{"compound": "amorphous InGaZnO4 of low density (5.53 g/cm³)", "system": "In atom (neighbours O at 2.10, 2.10, 2.19, 2.21, 2.22 and 2.35 Å; nearest metal In at 3.23 Å; 4.65 Å from the defect) at an O vacancy holding one H (charge 0; as H on metal; the missing O was bonded to 2 In and 1 Zn; nearest metals In at 1.9 Å, In at 2.3 Å, Zn at 2.4 Å, In at 3.2 Å and Zn at 3.3 Å)", "method": "HSE06 on r²SCAN geometries", "remark": "not checked against measurements; a learned potential made the glass; this method's Ga and In couplings were 30 to 70% too small in two measured radicals; the isotropic part lacks core polarization; this form is never the stable one in HSE06", "¹¹⁵In isotropic hyperfine coupling constant [MHz]": 71.6, "¹¹⁵In A-tensor principal value (smallest by absolute value) [MHz]": 70.5, "¹¹⁵In hyperfine interaction along the principal axis of second-strongest coupling [MHz]": 71.0, "¹¹⁵In A-tensor principal value (largest by absolute value) [MHz]": 73.3}